DFT results

With DFT-HSE06, we obtain for an In atom occupying a Mg lattice site (InMg) (next to 3 Se and 1 Te) in Mg2Cd4Se3Te3 in Cm (1-in-6 replacement) a ΔE_sub of 2.2 eV.